Calculated properties

HSE06 gives a substitutional Ni impurity at the Nb site in A15 Nb$_{3}$Si (Pm-3n) (on 1 of 24 sublattice sites) a density of states N(E) averaged over approximately E$_{F}$ ± 0.4 eV of 0.697 states/eV per atom.